{"compound": "Al2 C1 S1", "space_group": "R3m, #160", "system": "(11-20) facet, 6.9 Å thick", "method": "LDA", "remark": "doubtful: it includes the strain energy of another functional's geometry", "surface energy [J/m2]": 1.41}
{"compound": "AuBi2", "space_group": "Fm-3m", "system": "(111) surface, 8.2 Å film", "method": "PW91", "density of states within about 0.2 eV of the Fermi level [states/eV per atom]": 0.459}
{"compound": "As1 Ga1 In1 N1", "space_group": "P3m1, #156", "system": "neutral Ga vacancy, periodic cell with 36 atoms", "method": "PBEsol", "largest shift of a host atom [Å]": 0.452}
{"compound": "Al2 Ga1 In1 P4", "space_group": "P3m1, #156", "system": "neutral Li at an interstitial site, periodic cell with 32 atoms", "method": "HSE06", "remark": "doubtful", "net spin moment of the cell [μB]": 0.500, "largest spin moment on one atom [μB]": 0.025}
{"compound": "cubic AlN", "space_group": "F-43m, #216", "system": "(110) facet, 14.0 Å thick", "method": "RPBE", "surface energy [J/m2]": 2.27}
{"compound": "AgAlSSe", "space_group": "Cc", "system": "(010) surface, 12.5 Å film", "method": "PET-OMAD-S+D3(BJ) (machine-learned potential)", "surface energy [J/m2]": 0.68}
{"compound": "ordered Sn0.5Ge0.5O2", "space_group": "I-4m2, #119", "system": "neutral antisite Sn on the Ge sublattice, periodic cell with 30 atoms", "method": "PBE0@PBE", "calculated widest gap near the Fermi level [eV]": 3.627, "calculated gap between filled and empty levels [eV]": 3.627}
{"compound": "ordered Ga0.75Al0.25N", "space_group": "Cm, #8", "system": "substitutional Fe on the Ga site (site 1 of 3), 1 out of 12", "method": "r2SCAN", "net spin moment of the cell [μB]": 5, "largest spin moment on one atom [μB]": 3.603}
{"compound": "Au1 Ge2", "space_group": "Fm-3m, #225", "system": "(311) facet, 5.6 Å thick", "method": "LDA", "surface energy [J/m2]": 0.89}
{"compound": "TaW3S6Te2", "space_group": "P3m1", "method": "rev-vdW-DF2", "formation energy [eV/atom]": -0.73}
{"compound": "N5 Nb1 Zr4", "space_group": "C2/m, #12", "system": "substitutional O on the N site (next to 6 Zr), 10% O-doped", "method": "WC", "remark": "doubtful: the cells may differ in a second way, such as a distortion that only some of them made, so their differences needn't come from the stated change", "density of states within about 0.4 eV of the Fermi level [states/eV per atom]": 0.311}
{"compound": "ordered Ba0.2Sr0.8", "space_group": "R-3m, #166", "system": "neutral Sr vacancy (next to 12 Sr), periodic cell with 35 atoms", "method": "PBEsol", "density of states within about 0.4 eV of the Fermi level [states/eV per atom]": 1.421}